Calculated properties

compound & space group & system & theory & strain energy [meV/atom] & average in-plane stress (tensile positive) [GPa] \\
\hline
Ga₂AlN₃ & P3m1, trigonal & +1% isotropic strain within the (0001) plane & PET-OMat-S+D3(BJ) (machine-learned potential) & 2.993 & 4.161 \\
tetragonal Tl₂Ba₂CuO₆ & - & -1.5% isotropic strain within the (100) plane & LDA & 3.756 & -2.700 \\